- MgPtH6 in #225: DFT (r2SCAN) density 4.29 g cm⁻³, formation energy with respect to competing phases 123 meV atom⁻¹, cohesive energy Ec 2.78 eV/atom
- Tl2PtI4Cl2 in #14: r2SCAN+rVV10 density 6.66 g cm⁻³, formation energy with respect to competing phases 13 meV atom⁻¹, cohesive energy Ec 2.78 eV/atom
- ScNi2Si5 in #65: DFT (PBE) density 4.32 g cm⁻³, formation energy with respect to competing phases 69 meV atom⁻¹, cohesive energy Ec 5.01 eV/atom, total density of states (TDOS) at EF 0.28 per eV per atom
- wurtzite ZnO in P63mc: DFT (r2SCAN) density 5.70 g cm⁻³, formation energy with respect to competing phases -968 meV atom⁻¹; vs experiment: density 5.6 g/cm³ (zincite)